Computed values

[r2SCAN on HSE06 geometries] α-quartz silicon dioxide in P3221, no. 154, hafnium-copper pair (Hf_Si–Cu_i), charge +2, spin 1/2, about C1 symmetry, nucleus: Hf with 4 O at 1.88 to 2.02 Å, part of the defect, 2.97 Å from the atom with the most spin: spin-up minus spin-down electron count in the atom's Voronoi cell = -0.004 electrons
[transition-state theory with Eckart tunneling on PW6B95-D3(BJ)//ωB97X-D3(BJ)] metathesis reaction SiF4 + SiH(CH3)3 → SiHF3 + SiF(CH3)3 in the gas phase (remark: not checked against measurements): log10 k at 100 °C (high-pressure limit, k in cm³ molecule⁻¹ s⁻¹) = -33.3, log10 k at 200 °C (high-pressure limit, k in cm³ molecule⁻¹ s⁻¹) = -29.2, log10 k at 300 °C (high-pressure limit, k in cm³ molecule⁻¹ s⁻¹) = -26.5, log10 k at 400 °C (high-pressure limit, k in cm³ molecule⁻¹ s⁻¹) = -24.6